First-principles data

r²SCAN predicts that an O vacancy in amorphous InGaZnO4 (cooled at 270 K/ps) (168-atom sample no. 8, Fermi level at the conduction band minimum, against ½O2) (remark: a learned potential made the glass; not checked against measurements; corrected for the glass's own relaxation) has a formation energy at the most stable site in charge state +2 of 2.14 eV.

HISS predicts that interstitial H in amorphous In-Ga-Zn oxide (In:Ga:Zn = 1:4:1) (174-atom sample no. 7, Fermi level at the conduction band minimum, against ½H2) (remark: a learned potential made the glass; not checked against measurements; includes a lasting rearrangement of the glass) has a formation energy E_f at the most favorable site for OH with two neighboring trapped electrons at charge -1 of 0.16 eV.

HISS gives interstitial H in amorphous In-Zn-O with an In/Zn atomic ratio of 1/2 (EF at CBM, ½H2 as reference state, 156-atom structure no. 2) (remark: a learned potential made the glass; not checked against measurements) a most-stable-site formation energy (charge -1, only hydridic H counted at -1) of 0.43 eV and a formation energy E_f at the most favorable site for OH with two neighboring trapped electrons at charge -1 of -0.08 eV.

r²SCAN gives H interstitial in amorphous In-Ga-Zn-O (In:Ga:Zn = 3:1:2) (EF at CBM, ½H2 as reference state, 168-atom structure no. 7) (remark: a learned potential made the glass; not checked against measurements; the trap may ionise in a larger cell; includes a lasting rearrangement of the glass) a formation energy E_f at the most favorable site for OH with two neighboring trapped electrons at charge -1 of 0.22 eV.

r²SCAN gives interstitial H in amorphous In-Ga-O with an In/Ga atomic ratio of 1/5 (EF at CBM, ½H2 as reference state, 180-atom structure no. 2) (remark: a learned potential made the glass; not checked against measurements; includes a lasting rearrangement of the glass) a formation energy E_f at the most favorable site for OH with two neighboring trapped electrons at charge -1 of 0.01 eV.

HISS gives interstitial H in amorphous Ga-Zn-O with an Ga/Zn atomic ratio of 2/1 (EF at CBM, ½H2 as reference state, 168-atom structure no. 2) (remark: a learned potential made the glass; not checked against measurements; includes a lasting rearrangement of the glass) a formation energy E_f at the most favorable site for OH with two neighboring trapped electrons at charge -1 of -0.82 eV.

HSE06 (relaxed in HSE06) gives interstitial H in amorphous Ga-Zn-O with an Ga/Zn atomic ratio of 1/5 (EF at CBM, ½H2 as reference state, 150-atom structure no. 7) (remark: a learned potential made the glass; not checked against measurements) a formation energy at the most stable site in charge state +1 of -0.95 eV and a most-stable-site formation energy (charge -1, only hydridic H counted at -1) of 0.33 eV.

HISS predicts that H interstitial in amorphous In-Ga-Zn-O (In:Ga:Zn = 2:1:2) (mean over samples, EF = Ec, versus ½H2) (remark: a learned potential made the glass; not checked against measurements) has a formation energy at the most stable site in charge state +1 of -1.07 eV and a most-stable-site formation energy (charge -1, only hydridic H counted at -1) of 0.46 eV.

DD-PBE0 predicts that H interstitial in amorphous In-Ga-Zn-O (In:Ga:Zn = 1:2:1) (EF at CBM, ½H2 as reference state, 171-atom structure no. 3) (remark: a learned potential made the glass; not checked against measurements; includes a lasting rearrangement of the glass) has a formation energy E_f at the most favorable site for OH with two neighboring trapped electrons at charge -1 of 0.04 eV.

DD-PBE0 predicts that interstitial H in amorphous In-Ga-O with an In/Ga atomic ratio of 1/1 (EF at CBM, ½H2 as reference state, 180-atom structure no. 7) (remark: a learned potential made the glass; not checked against measurements; includes a lasting rearrangement of the glass) has a formation energy E_f at the most favorable site for OH with two neighboring trapped electrons at charge -1 of -0.46 eV.

DD-PBE0 predicts that interstitial H in amorphous In-Zn-O with an In/Zn atomic ratio of 1/5 (EF at CBM, ½H2 as reference state, 150-atom structure no. 2) (remark: a learned potential made the glass; not checked against measurements) has a formation energy at the most stable site in charge state +1 of -0.98 eV, a most-stable-site formation energy (charge -1, only hydridic H counted at -1) of 0.85 eV and a formation energy E_f at the most favorable site for OH with two neighboring trapped electrons at charge -1 of 0.80 eV.

HSE06 (relaxed in HSE06) gives H_i in amorphous In2O3 (EF at CBM, ½H2 as reference state, 180-atom structure no. 2) (remark: a learned potential made the glass; not checked against measurements; includes a lasting rearrangement of the glass) a formation energy E_f at the most favorable site for OH with two neighboring trapped electrons at charge -1 of 0.57 eV.

r²SCAN predicts that oxygen vacancy (V_O) in amorphous indium gallium zinc oxide with In:Ga:Zn = 4:1:1 (EF at CBM, ½O2 as reference state, 174-atom structure no. 4) (remark: a learned potential made the glass; not checked against measurements; corrected for the glass's own relaxation) has a formation energy at the most stable site in charge state +2 of 1.10 eV.

DD-PBE0 predicts that oxygen vacancy (V_O) in amorphous indium gallium zinc oxide with In:Ga:Zn = 5:1:3 (EF at CBM, ½O2 as reference state, 168-atom structure no. 1) (remark: a learned potential made the glass; not checked against measurements; corrected for the glass's own relaxation) has a formation energy at the most stable site in charge state +2 of 2.09 eV and a formation energy at the most stable site in charge state 0 of 2.30 eV.

HSE06 (relaxed in HSE06) gives interstitial H in amorphous In-Ga oxide (In:Ga = 2:1) (mean over samples, Fermi level at the conduction band minimum, against ½H2) (remark: a learned potential made the glass; not checked against measurements) a formation energy at the most stable site in charge state +1 of -1.24 eV and a most-stable-site formation energy (charge -1, only hydridic H counted at -1) of 0.93 eV.

HSE predicts that H interstitial in amorphous In-Ga-Zn-O (In:Ga:Zn = 1:1:2) (EF at CBM, ½H2 as reference state, 162-atom structure no. 3) (remark: a learned potential made the glass; not checked against measurements; includes a lasting rearrangement of the glass) has a formation energy E_f at the most favorable site for OH with two neighboring trapped electrons at charge -1 of 0.57 eV.

r²SCAN gives interstitial H in amorphous In-Ga-Zn oxide (In:Ga:Zn = 4:2:3) (168-atom sample no. 6, Fermi level at the conduction band minimum, against ½H2) (remark: a learned potential made the glass; not checked against measurements; includes a lasting rearrangement of the glass) a formation energy E_f at the most favorable site for OH with two neighboring trapped electrons at charge -1 of 0.48 eV.

r²SCAN predicts that interstitial H in amorphous Ga-Zn-O with an Ga/Zn atomic ratio of 5/1 (EF at CBM, ½H2 as reference state, 174-atom structure no. 6) (remark: a learned potential made the glass; not checked against measurements; includes a lasting rearrangement of the glass) has a formation energy E_f at the most favorable site for OH with two neighboring trapped electrons at charge -1 of 0.05 eV.

HSE06 (relaxed in HSE06) predicts that V_O in a-In-Zn-O (In:Zn = 5:1) (EF at CBM, ½O2 as reference state, 174-atom structure no. 5) (remark: a learned potential made the glass; not checked against measurements; corrected for the glass's own relaxation) has a formation energy at the most stable site in charge state +2 of 1.34 eV.

HISS predicts that an O vacancy in amorphous In-Ga-Zn oxide (In:Ga:Zn = 10:1:1) (mean over samples, Fermi level at the conduction band minimum, against ½O2) (remark: a learned potential made the glass; not checked against measurements) has a formation energy at the most stable site in charge state +2 of 2.01 eV and a formation energy at the most stable site in charge state 0 of 2.56 eV.

HSE predicts that interstitial H in amorphous In-Ga-Zn oxide (In:Ga:Zn = 3:1:1) (168-atom sample no. 8, Fermi level at the conduction band minimum, against ½H2) (remark: a learned potential made the glass; not checked against measurements; the trap may ionise in a larger cell) has a formation energy E_f at the most favorable site for OH with two neighboring trapped electrons at charge -1 of 0.30 eV.

HISS gives interstitial H in amorphous Ga-Zn-O with an Ga/Zn atomic ratio of 1/2 (EF at CBM, ½H2 as reference state, 156-atom structure no. 5) (remark: a learned potential made the glass; not checked against measurements) a formation energy at the most stable site in charge state +1 of -0.21 eV and a most-stable-site formation energy (charge -1, only hydridic H counted at -1) of -0.63 eV.

HISS predicts that interstitial H in amorphous In-Ga-Zn oxide (In:Ga:Zn = 2:2:1) (168-atom sample no. 6, Fermi level at the conduction band minimum, against ½H2) (remark: a learned potential made the glass; not checked against measurements) has a formation energy at the most stable site in charge state +1 of -0.82 eV and a most-stable-site formation energy (charge -1, only hydridic H counted at -1) of 0.13 eV.

r²SCAN gives interstitial H in amorphous In-Ga-Zn oxide (In:Ga:Zn = 1:3:2) (168-atom sample no. 6, Fermi level at the conduction band minimum, against ½H2) (remark: a learned potential made the glass; not checked against measurements) a formation energy at the most stable site in charge state +1 of -0.76 eV, a most-stable-site formation energy (charge -1, only hydridic H counted at -1) of 0.52 eV and a formation energy E_f at the most favorable site for OH with two neighboring trapped electrons at charge -1 of 0.35 eV.

r²SCAN predicts that H interstitial in amorphous In-Ga-Zn-O (In:Ga:Zn = 2:3:1) (EF at CBM, ½H2 as reference state, 174-atom structure no. 4) (remark: a learned potential made the glass; not checked against measurements) has a formation energy at the most stable site in charge state +1 of -1.24 eV and a most-stable-site formation energy (charge -1, only hydridic H counted at -1) of 0.80 eV.

r²SCAN gives an O vacancy in amorphous Ga-Zn oxide (Ga:Zn = 1:1) (162-atom sample no. 7, Fermi level at the conduction band minimum, against ½O2) (remark: a learned potential made the glass; not checked against measurements) a formation energy at the most stable site in charge state +2 of 2.89 eV and a formation energy at the most stable site in charge state 0 of 3.14 eV.

HSE predicts that oxygen vacancy (V_O) in amorphous indium gallium zinc oxide with In:Ga:Zn = 2:1:1 (EF at CBM, ½O2 as reference state, 171-atom structure no. 2) (remark: a learned potential made the glass; not checked against measurements; corrected for the glass's own relaxation) has a formation energy at the most stable site in charge state +2 of 1.94 eV.

DD-PBE0 predicts that interstitial H in amorphous In-Zn-O with an In/Zn atomic ratio of 2/1 (EF at CBM, ½H2 as reference state, 168-atom structure no. 6) (remark: a learned potential made the glass; not checked against measurements; includes a lasting rearrangement of the glass) has a formation energy E_f at the most favorable site for OH with two neighboring trapped electrons at charge -1 of 0.17 eV.

HSE06 (relaxed in HSE06) gives oxygen vacancy (V_O) in amorphous indium gallium zinc oxide with In:Ga:Zn = 5:1:6 (EF at CBM, ½O2 as reference state, 162-atom structure no. 7) (remark: a learned potential made the glass; not checked against measurements) a formation energy at the most stable site in charge state 0 of 2.34 eV.

DD-PBE0 predicts that V_O in a-In-Ga-O (In:Ga = 1:2) (EF at CBM, ½O2 as reference state, 180-atom structure no. 2) (remark: a learned potential made the glass; not checked against measurements) has a formation energy at the most stable site in charge state 0 of 2.48 eV.

HISS gives an O vacancy in amorphous In-Ga-Zn oxide (In:Ga:Zn = 3:2:1) (174-atom sample no. 6, Fermi level at the conduction band minimum, against ½O2) (remark: a learned potential made the glass; not checked against measurements) a formation energy at the most stable site in charge state +2 of 2.82 eV and a formation energy at the most stable site in charge state 0 of 2.96 eV.